First-principles data

GaN (P63mc) with Hf on 6.25% of the Ga sites (2.7×10²¹ cm⁻³), periodic array of neutral dopants, at the undoped r2SCAN lattice, no spin-orbit coupling
functional: r2SCAN
remark: not checked against measurements
Bloch spectral weight of the unfolded band at the Fermi level E_F: 58 %
Hf-derived fraction of the band at the Fermi level E_F: 17 %
wavefunction weight of the undoped band on the replaced atom at k_F: 2.2 %

2H-WSe2 (P63/mmc) with Cl on 6.25% of the Se sites (2.0×10²¹ cm⁻³), bulk layered crystal, periodic array of neutral dopants, at the undoped r2SCAN+rVV10 lattice, no spin-orbit coupling
functional: HSE06 on r2SCAN+rVV10 geometries
remark: not checked against measurements
Bloch spectral weight of the unfolded band at the Fermi level E_F: 64 %
Cl-derived fraction of the band at the Fermi level E_F: 3.1 %
wavefunction weight of the undoped band on the replaced atom at k_F: 2.3 %